First-principles data

Calculations on the (110) surface of Sr4ZnIn3 [P4/mmm] (5.6 Å film) with DFT-r2SCAN yield a surface energy of 0.53 J/m².

With DFT-r2SCAN, we obtain for the (11-20) hexagonal CaZnPH surface [P6_3mc, no. 186] (4.0 Å thin film) a surface energy of 0.74 J/m².

Calculations on the (10-10) hexagonal KSrSb surface [P6_3/mmc, no. 194] (5.0 Å thin film) with DFT-PBEsol yield a surface energy of 0.84 J/m².

With DFT-r2SCAN, we obtain for the (100) tetragonal Ni7As2Te surface [I4/mmm, no. 139] (7.6 Å thin film) a surface energy of 0.82 J/m².

With SevenNet-0 (machine-learned potential), we obtain for the (001) monoclinic K2IrCl2Br4 surface [C2/m, no. 12] (17.5 Å thin film) a surface energy of 0.05 J/m².

Calculations on the (101) tetragonal RhPdBi4 surface [P4/mmm, no. 123] (3.9 Å thin film) with DFT (LDA) (remark: doubtful: it includes the strain energy of another functional's geometry) yield a surface energy of 0.71 J/m².

With DFT-PBEsol, we obtain for the (001) tetragonal LaNi4In6 surface [I-42m, no. 121] (14.2 Å thin film) a surface energy of 1.42 J/m².

Calculations on the (001) orthorhombic Sc6Ru5Ge surface [Immm, no. 71] (20.2 Å thin film) with optPBE-vdW (remark: doubtful: it includes the strain energy of another functional's geometry) yield a surface energy of 2.12 J/m².

With DFT-PBEsol, we obtain for the (010) orthorhombic TaRhP surface [Pnma, no. 62] (7.5 Å thin film) a surface energy of 2.46 J/m².

Calculations on the (100) orthorhombic Cu2GeSeTe2 surface [Imm2, no. 44] (8.5 Å thin film) with DFT-r2SCAN yield a surface energy of 0.36 J/m².

With optPBE-vdW, we obtain for the (11-20) rhombohedral SrGe2 surface [R-3m, no. 166] (4.1 Å thin film) (remark: doubtful: it includes the strain energy of another functional's geometry) a surface energy of 0.67 J/m².

Calculations on the (110) cubic MgIr2In surface [Fm-3m, no. 225] (8.9 Å thin film) with DFT-PBEsol yield a surface energy of 1.84 J/m².

With MACE-MPA-0 (machine-learned potential), we obtain for the (010) surface of TaW4Mo [P21/m] (8.9 Å film) a surface energy of 3.14 J/m².

With BLYP, we obtain for the (010) monoclinic K2N2F surface [C2/m, no. 12] (3.8 Å thin film) a surface energy of 0.28 J/m².

With DFT-PBEsol, we obtain for the (10-10) surface of Au3Cu2Zn3 [P-62m] (6.0 Å film) a surface energy of 1.19 J/m².

With DFT-HSE06, we obtain for the (010) orthorhombic Zr2O surface [Pnnm, no. 58] (8.5 Å thin film) (remark: doubtful: it includes the strain energy of another functional's geometry) a surface energy of 2.62 J/m².

Calculations on the (111) surface of ScRh3 [Pm-3m] (6.7 Å film) with DFT-HSE06 (remark: doubtful: it includes the strain energy of another functional's geometry) yield a surface energy of 2.00 J/m².

With DFT-HSE06, we obtain for the (010) surface of AuNi3Sn3 [Cm] (8.0 Å film) (remark: doubtful: it includes the strain energy of another functional's geometry) a surface energy of 1.23 J/m².

Calculations on the (110) tetragonal FePd2Au surface [P4/mmm, no. 123] (3.9 Å thin film) with DFT-r2SCAN yield a surface energy of 1.56 J/m².

With SevenNet-0 (machine-learned potential), we obtain for the (101) tetragonal MgV2Rh3 surface [P4/mmm, no. 123] (10.9 Å thin film) a surface energy of 2.17 J/m².

Calculations on the (100) tetragonal TaIrNiZn surface [I-4m2, no. 119] (7.8 Å thin film) with DFT-HSE06 (remark: doubtful: it includes the strain energy of another functional's geometry) yield a surface energy of 2.59 J/m².

Calculations on the (11-20) rhombohedral LaYSeS surface [R3m, no. 160] (12.1 Å thin film) with r2SCAN+SOC (remark: doubtful: it includes the strain energy of another functional's geometry) yield a surface energy of 1.03 J/m².

Calculations on the (110) surface of Y2NiF8 [C2/m] (5.5 Å film) with DFT-PBEsol yield a surface energy of 1.05 J/m².

Calculations on the (11-20) surface of Ni3AuSn6 [R-3m] (8.5 Å film) with MACE-MPA-0 (machine-learned potential) yield a surface energy of 0.67 J/m².

Calculations on the (010) orthorhombic Mn5FeCo6 surface [Cmmm, no. 65] (11.9 Å thin film) with HISS (remark: doubtful: it includes the strain energy of another functional's geometry) yield a surface energy of 1.00 J/m².

Calculations on the (010) surface of InAl4P2As3 [Cm] (8.0 Å film) with r2SCAN+D3(BJ) (remark: doubtful: it includes the strain energy of another functional's geometry) yield a surface energy of 0.98 J/m².

With SOGGA, we obtain for the (10-11) surface of HfNi6Si6 [P6/mmm] (3.7 Å film) (remark: doubtful: it includes the strain energy of another functional's geometry) a surface energy of 2.18 J/m².

With MACE-MPA-0+D3(BJ) (machine-learned potential), we obtain for the (001) monoclinic BaH4O2Br2 surface [C2/c, no. 15] (11.4 Å thin film) a surface energy of 0.35 J/m².

With HISS+SOC, we obtain for the (100) tetragonal PbClI surface [P4/nmm, no. 129] (7.1 Å thin film) (remark: doubtful: it includes the strain energy of another functional's geometry) a surface energy of 0.10 J/m².

Calculations on the (101) tetragonal Nb2Pd surface [I4/mcm, no. 140] (7.9 Å thin film) with DFT-PBEsol yield a surface energy of 2.37 J/m².

With r2SCAN+SOC, we obtain for the (100) surface of Zr2PtSi2 [P4/mbm] (6.3 Å film) a surface energy of 1.91 J/m².

With PET-OMAD-S (machine-learned potential), we obtain for the (001) surface of Pd2In [Pnma] (8.2 Å film) a surface energy of 1.38 J/m².